[PET-OMat-S+D3(BJ) (machine-learned potential)] Zn3Cd2HgTe6 (#8): shear modulus (Hill average) = 16.12 GPa, Young's modulus (Hill average) = 43.00 GPa, highest zone-centre vibration of the computed cell = 180.6 cm⁻¹, Poisson's ratio (Hill average) = 0.334, longitudinal speed of sound in a polycrystal = 3.252 km/s, transverse speed of sound in a polycrystal = 1.624 km/s
[MACE-MPA-0 (machine-learned potential)] BaSrCo4P8 (P4/mmm): shear modulus (Hill average) = 21.77 GPa, Young's modulus (Hill average) = 60.64 GPa, highest zone-centre vibration of the computed cell = 425.2 cm⁻¹, energy of mixing from BaCo2P4 and SrCo2P4 in the I4/mmm structure = 7.622 meV/atom, Poisson's ratio (Hill average) = 0.393
[MACE-MPA-0 (machine-learned potential)] Cu3NiTe2Se2 (#35): shear modulus (Hill average) = 7.03 GPa, Young's modulus (Hill average) = 18.73 GPa, highest zone-centre vibration of the computed cell = 207.3 cm⁻¹, energy of mixing from Cu3NiTe4 and Cu3NiSe4 in the P-43m structure = -10.90 meV/atom, Poisson's ratio (Hill average) = 0.332, longitudinal speed of sound in a polycrystal = 2.184 km/s
[MACE-MPA-0 (machine-learned potential)] Sr2NiH5 (#107): shear modulus (Hill average) = 28.73 GPa, Young's modulus (Hill average) = 71.04 GPa, elastic constant C11 = 82.38 GPa, elastic constant C12 = 32.29 GPa, elastic constant C13 = 25.60 GPa, elastic constant C33 = 73.77 GPa
[SevenNet-0 (machine-learned potential)] RbMgRhCl6 (#149): shear modulus (Hill average) = 8.09 GPa, Young's modulus (Hill average) = 21.15 GPa, elastic constant C11 = 42.15 GPa, elastic constant C12 = 18.56 GPa, elastic constant C13 = 11.17 GPa, elastic constant C33 = 17.70 GPa
[N12] CaZnSiGeN4 (I-4): shear modulus (Hill average) = 67.33 GPa, Young's modulus (Hill average) = 176.7 GPa, elastic constant C11 = 281.8 GPa, elastic constant C12 = 97.66 GPa, elastic constant C13 = 139.8 GPa, elastic constant C33 = 152.4 GPa
[PET-OMat-S (machine-learned potential)] BaMg2Zn2Ge2 (#166): shear modulus (Hill average) = 22.33 GPa, Young's modulus (Hill average) = 56.54 GPa, elastic constant C11 = 65.91 GPa, elastic constant C12 = 32.81 GPa, elastic constant C13 = 18.21 GPa, elastic constant C33 = 93.12 GPa
[SevenNet-l3i5 (machine-learned potential)] Mg3PdIn (#12): shear modulus (Hill average) = 15.33 GPa, Young's modulus (Hill average) = 41.25 GPa, Poisson's ratio (Hill average) = 0.345, longitudinal speed of sound in a polycrystal = 3.746 km/s, transverse speed of sound in a polycrystal = 1.822 km/s, elastic Debye temperature = 220.4 K